Formula, Symmetry, Case, Functional, Result
YScAl2N4, C2, "Mg substituting for Sc (site 1 of 2), 1 in 4", DFT-PBEsol, lattice parameter along the a axis 6.244 Å; lattice parameter b 12.58 Å; c 5.330 Å; average bond length at the dopant site (6 nearest neighbors) 2.213 Å; change in cell volume per atom -0.773 %
Pb4SnGe, P4/mmm, -, DFT-PBE, lattice parameter along the a axis 5.127 Å; c 7.627 Å; density 8.450 g/cc; mean nearest-neighbour distance 3.156 Å; avg. distance from Sn to its 8 NNs 3.256 Å
GeSb2Te4, R3m, "B replacing Ge (B_{Ge}), 1/4 substitution", rev-vdW-DF2, lattice parameter along the a axis 4.270 Å; c 41.41 Å; average bond length at the dopant site (3 nearest neighbors) 2.218 Å; change in cell volume per atom 0.004 %
O2Zr, Ccce, "Bi replacing Zr (Bi_{Zr}), +2% biaxial strain in the (110) plane, 1/8 doping", DFT-PBEsol, lattice parameter along the a axis 5.075 Å; lattice parameter b 5.174 Å; c 5.280 Å; average bond length at the dopant site (4 nearest neighbors) 2.206 Å; change in cell volume per atom 1.303 %